Crystal  Space group  System  Theory  Remark  Result
Na2Li2HfO4  P-1  -  PBEsol  doubtful: it relaxed to a cell whose proportions differ from the given one's by over 8%  atomic volume 11.9 Å3/atom
BaCoNiP2  I-4m2  -  r²SCAN  -  heat of formation -0.85 eV per atom
VWRu  P4/nmm  -  PET-OMat-S (machine-learned potential)  -  bulk modulus B 240 GPa
TiTe2  P63mc  neutral H interstitial, 24-atom cell, Te-rich  MACE-MPA-0 (machine-learned potential)  doubtful: it includes the strain energy of another functional's geometry  E_f 0.50 eV
Nb3Br8  -  neutral Br vacancy (site 3 of 4) in a sheet, 33-atom cell, Br-rich  PET-OMat-S (machine-learned potential)  -  E_f 2.69 eV
Cu2CdGeSSe3  Cm  (010) surface, 16.0 Å film  AM05  -  IP 5.08 eV
HfNb3CN2  C2  B substituting for C, 1 in 5  r2SCAN+SOC  doubtful: it includes the strain energy of another functional's geometry  substitution energy 0.61 eV
Ti2RuSi2  P4/mbm  -  N12  -  mean density of states in a window of roughly ±0.2 eV centred on EF 0.652 states/eV per atom
SnGeSSe  P21/m  sheet, 1 layer  r2SCAN+rVV10  -  heat of formation -0.32 eV per atom
Mg4Ag5Bi  P4/mmm  -  r2SCAN+D4+SOC  -  mean density of states in a window of roughly ±0.2 eV centred on EF 0.319 states/eV per atom
Y2Sc2Ge2N  I4/mmm  neutral yttrium-on-scandium antisite defect, 35-atom cell, μi = μi(pure element)  r2SCAN+SOC  -  E_f 0.85 eV
Cr2NiB2  Immm  -  MACE-MPA-0 (machine-learned potential)  -  lowest zone-center optical phonon frequency (negative if imaginary) 172.7 cm^-1
In2GaAs3  C2221  (110) face, 5.7 Å thin film  r2SCAN-L  -  electron affinity (EA) 3.82 eV
CoPt5  P-62m  -  PBEsol  -  bulk modulus B 269 GPa
ordered Mg0.5Cd0.5Se0.25Te0.75  C2  neutral missing tellurium atom (site 1 of 3), 32-atom cell, μi = μi(pure element)  r2SCAN+D4  doubtful: it includes the strain energy of another functional's geometry  E_f 3.37 eV
D03 Fe3Ga  Fm-3m  gold atom occupying an iron lattice site (next to 4 Fe and 4 Ga), 1 in every 24 substituted  optPBE-vdW  doubtful: it includes the strain energy of another functional's geometry  substitution energy 0.51 eV
Ca2Ru2O7  I41/amd  gadolinium atom occupying a calcium lattice site, 1 in every 8 substituted  r2SCAN-L  -  mean density of states in a window of roughly ±0.4 eV centred on EF 0.368 states/eV per atom; spin polarisation of the electronic states near the Fermi level -6.81 %; M_tot per cell 14.78 μ_B; maximum local spin moment 6.727 μ_B
ZrPtZn2  F-43m  Ag substituting for Zn (next to 4 Pt and 4 Zn), 1 in 16  r2SCAN+SOC  -  mean density of states in a window of roughly ±0.4 eV centred on EF 0.414 states/eV per atom
BeSe8  P1  dopants far apart  LDA  doubtful: it includes the strain energy of another functional's geometry  E_int of the pair (< 0 for attraction) -0.691 eV
ordered Mg0.5Cd0.5Se0.75Te0.25  C2  -  LDA+SOC  -  computed widest gap in the density of states around EF 1.068 eV; computed gap between the highest occupied and lowest unoccupied levels 1.068 eV
La8AgGa2  P-1  neutral missing gallium atom, 33-atom cell, μi = μi(pure element)  LDA  doubtful: it includes the strain energy of another functional's geometry  E_f 1.65 eV
Zn2GaNO2  Cmc21  germanium atom occupying a gallium lattice site, 1 in every 6 substituted  HSE06  -  computed widest gap in the density of states around EF 2.365 eV; computed gap between the highest occupied and lowest unoccupied levels 0.000 eV
Ba4PBiO  I4mm  (100) face, 5.1 Å thin film  HISS+SOC  doubtful: it includes the strain energy of another functional's geometry  γ_surf 0.36 J/m2
HfTi2GeO8  Immm  (001) face, 9.8 Å thin film  HSE06  -  IP 8.05 eV